{"formula": "double perovskite AlLiK2H6", "case": "point defect Co_Li, site fraction 1/4", "xc": "PBEsol", "remark": "doubtful", "computed largest eigenvalue gap in the neighborhood of the Fermi level [eV]": 0.563}
{"formula": "CV2", "sg": "P-3m1", "case": "point defect Bi_V, 8.33% Bi doping", "xc": "r2SCAN+SOC", "density of electronic states g(E) within roughly 0.4 eV on either side of the Fermi level [states/eV per atom]": 0.517}
{"formula": "Cu2BaO2", "sg": "I4_1/amd", "case": "point defect Zr_Cu, site fraction 1/12", "xc": "LDA", "remark": "doubtful: it includes the strain energy of another functional's geometry", "substitutional energy [eV]": 0.18}
{"formula": "Sn2Ge3SSe4", "sg": "Cm", "case": "point defect Al_Sn (next to 6 Se), site fraction 1/6", "xc": "HSE06", "remark": "doubtful: it includes the strain energy of another functional's geometry", "substitutional energy [eV]": -0.06}